DFT results

When PF3 (space group Ama2) is calculated with HSE06+D3, the density is 2.001 g/cm³, the mean distance to the nearest neighbour is 1.576 Å and the mean distance from the P site to its 3 nearest neighbours is 1.576 Å. We ran r2SCAN meta-GGA on CoSnBr6 (space group R-3) and found that its density is 4.936 g/cm³, its mean distance to the nearest neighbour is 2.598 Å, its lattice constant a is 6.577 Å, its lattice constant c is 17.70 Å and its mean distance from the Br site to its 2 nearest neighbours is 2.622 Å. When Pt2PdSe6 (space group P-31c) is calculated with r2SCAN+D3(BJ), the density is 8.772 g/cm³, the mean distance to the nearest neighbour is 2.513 Å, the lattice constant a is 6.482 Å and the lattice constant c is 10.10 Å. When AlIr2Cu21 (space group P2/m) is calculated with r2SCAN meta-GGA, the density is 10.21 g/cm³, the mean distance to the nearest neighbour is 2.508 Å, the lattice constant a is 4.427 Å, the lattice constant b is 10.27 Å, the lattice constant c is 6.248 Å and the β of the conventional cell is 90.29 °. We ran r2SCAN meta-GGA on BaAl2SnO6 (space group P4/mmm) and found that its density is 6.322 g/cm³, its mean distance to the nearest neighbour is 2.005 Å, its lattice constant a is 3.801 Å, its lattice constant c is 7.379 Å and its mean distance from the Al site to its 6 nearest neighbours is 1.888 Å. We ran r2SCAN meta-GGA on KMg2F5 (space group Immm) and found that its density is 3.309 g/cm³, its mean distance to the nearest neighbour is 2.097 Å, its lattice constant a is 3.162 Å, its lattice constant b is 5.233 Å, its lattice constant c is 11.08 Å and its mean distance from the Mg site to its 7 nearest neighbours is 2.079 Å. We ran r2SCAN meta-GGA on ZnTiP2O8 (space group C2/m) and found that its density is 3.716 g/cm³, its mean distance to the nearest neighbour is 1.589 Å, its lattice constant a is 7.908 Å, its lattice constant b is 5.248 Å, its lattice constant c is 6.545 Å and its β of the conventional cell is 94.15 °. We ran r2SCAN meta-GGA on BaCa3S4 (space group Cmmm) and found that its density is 3.116 g/cm³, its mean distance to the nearest neighbour is 2.897 Å, its lattice constant a is 8.366 Å, its lattice constant b is 11.80 Å, its lattice constant c is 4.164 Å and its mean distance from the Ca site to its 6 nearest neighbours is 2.916 Å. We ran r2SCAN meta-GGA on Rh7Ni2 (space group P-31m) and found that its density is 11.70 g/cm³, its mean distance to the nearest neighbour is 2.622 Å, its lattice constant a is 4.600 Å, its lattice constant c is 6.485 Å and its mean distance from the Rh site to its 12 nearest neighbours is 2.657 Å. When La2MnPt3As4 (space group P-4m2) (opposite spins on successive (100) layers) is calculated with r2SCAN meta-GGA, the density is 10.17 g/cm³ and the mean distance to the nearest neighbour is 2.686 Å. We ran r2SCAN meta-GGA on Mg2Cu3ZnS6 (space group P2/m) and found that its density is 4.282 g/cm³, its mean distance to the nearest neighbour is 2.389 Å, its lattice constant a is 6.231 Å, its lattice constant b is 3.527 Å, its lattice constant c is 8.774 Å and its β of the conventional cell is 91.48 °. When CuBi2S3F (space group P2_1/m) is calculated with GGA-PBEsol, the density is 7.234 g/cm³, the mean distance to the nearest neighbour is 2.446 Å, the lattice constant a is 7.329 Å, the lattice constant b is 3.891 Å, the lattice constant c is 10.03 Å and the β of the conventional cell is 106.7 °. When Fe7Pd (space group I4/mmm) is calculated with r2SCAN meta-GGA, the density is 8.403 g/cm³, the mean distance to the nearest neighbour is 2.491 Å, the lattice constant a is 4.105 Å, the lattice constant c is 11.67 Å and the mean distance from the Pd site to its 8 nearest neighbours is 2.549 Å. We ran r2SCAN meta-GGA on Cu4S3 (space group I4_1/amd) and found that its density is 4.351 g/cm³, its mean distance to the nearest neighbour is 2.180 Å, its lattice constant a is 6.768 Å, its lattice constant c is 11.68 Å and its mean distance from the S site to its 4 nearest neighbours is 2.236 Å. We ran r2SCAN+D3(BJ) on SnS2O6 (space group P-3m1) and found that its density is 3.595 g/cm³, its mean distance to the nearest neighbour is 1.575 Å, its lattice constant a is 5.202 Å and its mean distance from the Sn site to its 6 nearest neighbours is 2.028 Å. We ran GGA-PBEsol on KCs3I4 (space group Cmmm) and found that its density is 3.718 g/cm³, its mean distance to the nearest neighbour is 3.690 Å, its lattice constant a is 10.62 Å, its lattice constant b is 15.00 Å, its lattice constant c is 5.302 Å and its mean distance from the Cs site to its 6 nearest neighbours is 3.793 Å. We ran GGA-PBEsol on MnRuSi4 (space group P4/mmm) and found that its density is 5.532 g/cm³, its mean distance to the nearest neighbour is 2.367 Å, its lattice constant a is 2.795 Å, its lattice constant c is 10.31 Å and its mean distance from the Ru site to its 8 nearest neighbours is 2.479 Å. When In8Sn3 (space group C2/m) is calculated with r2SCAN meta-GGA, the density is 7.223 g/cm³ and the mean distance to the nearest neighbour is 3.238 Å. We ran r2SCAN meta-GGA on Mo2NiCuAl6 (space group Amm2) and found that its density is 5.638 g/cm³, its mean distance to the nearest neighbour is 2.578 Å, its lattice constant a is 4.369 Å, its lattice constant b is 4.380 Å, its lattice constant c is 14.65 Å and its mean distance from the Mo site to its 14 nearest neighbours is 2.798 Å. We ran HSE06 hybrid DFT on MgHg2S3 (space group Cm) (ordered variant in Cm) and found that its density is 5.806 g/cm³, its mean distance to the nearest neighbour is 2.500 Å, its lattice constant a is 7.157 Å, its lattice constant b is 12.40 Å, its lattice constant c is 7.135 Å and its β of the conventional cell is 109.5 °. When Ta2CrGe3C6 (space group P3m1) is calculated with r2SCAN meta-GGA, the density is 7.681 g/cm³, the mean distance to the nearest neighbour is 2.003 Å, the lattice constant a is 3.267 Å, the lattice constant c is 16.46 Å and the mean distance from the Cr site to its 4 nearest neighbours is 1.989 Å. When LiTiPO (space group Pmma) is calculated with r2SCAN meta-GGA, the density is 2.892 g/cm³, the mean distance to the nearest neighbour is 2.086 Å, the lattice constant a is 5.699 Å, the lattice constant b is 3.336 Å, the lattice constant c is 6.148 Å and the mean distance from the Ti site to its 2 nearest neighbours is 1.931 Å. When Xe (space group Im-3m) (at 4 GPa) is calculated with HSE06+D3, the density is 5.003 g/cm³, the mean distance to the nearest neighbour is 3.840 Å and the shortest distance from Xe to another atom is 3.840 Å. When Xe (solid, Fm-3m) at ambient pressure is measured, the density is 3.77 g/cm³ (solidified gas). We ran r2SCAN meta-GGA on HfTiAs (space group P-62m) and found that its density is 9.686 g/cm³, its mean distance to the nearest neighbour is 2.652 Å, its lattice constant a is 6.952 Å, its lattice constant c is 3.702 Å and its mean distance from the As site to its 9 nearest neighbours is 2.716 Å.